Al5Sb3O3 (Pmm2, no. 25) by r²SCAN → density 3.655 g cm⁻³, mean NN distance 2.043 Å, unit cell dimension a 3.782 Å, b-axis lattice constant 11.43 Å, unit cell dimension c 5.763 Å, mean bond length between the Sb site and its 4 nearest neighbours 2.624 Å
Ga2CuAgSe4 (I-42m, no. 121), constrained to the AgCuAl2Se4 lattice by GW (G0W0 from HSE06) → calculated minimum vertical band gap 0.970 eV
pyrite-type RuS2 (Pa-3), at 9 GPa by PET-OMAD-S (machine-learned potential) → Hill shear modulus 131.6 GPa, aggregate Young's modulus Y (VRH) 330.0 GPa, elastic stiffness constant C11 474.4 GPa, elastic stiffness constant C12 97.88 GPa, elastic stiffness constant C44 103.2 GPa, Poisson's ratio (Hill) 0.254
KNa2Sb (Fm-3m), -0.8% biaxial strain in the (001) plane by PET-MAD-S 1.6 (machine-learned potential) → energy relative to the unstrained structure 0.503 meV atom⁻¹, average in-plane normal stress (+ tensile, − compressive) -0.339 GPa